[revPBE] La2 Lu1 O6 Y1 (Pm, #6): ΔE_f = -3.35 eV atom⁻¹
[MACE-MPA-0+D3(BJ) (machine-learned potential)] cristobalite-type boron orthophosphate (I-4, #82), (001) biaxial strain, ε = +1.5%: lowest optical-branch frequency at the BZ center (negative for an imaginary mode) = 216.6 1/cm
[DFT (LDA)] Ge1 Si4 Sn5 (Imm2, #44): unit-cell edge length a = 4.221 Å, b-axis length = 20.98 Å, lattice parameter c = 5.959 Å, D_calc = 4.899 g/cm3, average nearest-neighbor distance = 2.520 Å
[PBE+D3(BJ)] Ga6 N5 P1 (P-6m2, #187) (remark: doubtful: the gap is so narrow that the bands may be inverted): electron band mass = 0.14 m_e